- Ru2VHf3 (space group P4/mmm): r2SCAN closest Hf–Ru contact distance 2.80 Å, closest Hf–V contact distance 2.88 Å
- In7Pd4Sr3 (space group C2/m): r2SCAN ΔHf -0.7 eV/atom
- In3Ag2NiMg3 (space group P-62m): r2SCAN ε2^inter(3 eV) 10, ε2^inter(5 eV) 3.1
- Fe5CrTa6 (space group Cmmm): r2SCAN theoretical Eg^SOC 0.00 eV
- ZrBeBa2S5 (space group Cmc2_1): r²SCAN+rVV10 a-axis electron effective mass 0.27 m_e, me*[001] 1.0 m_e, electron m* (∥ b) 2.6 m_e
- Ag14GaSn (space group Amm2): r2SCAN ΔHf 0.0 eV/atom
- ordered RbAlSn0.5Si0.5 (space group P4mm): HSE06 theoretical E_gap 0.0 eV
- Cs2URe3O12 (space group R-3m): r²SCAN+U theoretical E_gap 0.0 eV
- PaMnYO6 (space group P312): r²SCAN+U shifted to the HSE06 gap RI (long-wavelength limit) 2.27, electronic dielectric constant 5.13, index of refraction at 589 nm 2.37, birefringence in the long-wavelength limit 0.014, birefringence value (Δn) at λ = 589 nm 0.009, reciprocal dispersive power 16
- palladium diselenide (space group R-3m): r²SCAN+rVV10 mean Pd Bader volume 15.3 Å3, mean Se Bader volume 25.3 Å3
- RhLaGeSi2 (space group I4mm): r2SCAN unscreened intraband plasma energy 3.89 eV, minimum unscreened plasma energy over polarizations 3.70 eV, energy of the lowest plasmon mode 16.00 eV, solar absorptance of an opaque sample 44 %, daylight transmission at 10 nm thickness 24 %, width of the energy range where the principal components of Re ε differ in sign 0.00 eV
- TaHfCAs (space group P6_3mc): r2SCAN mean Hf Bader volume 12.4 Å3, mean Ta Bader volume 12.7 Å3, mean C Bader volume 13.2 Å3, mean As Bader volume 21.2 Å3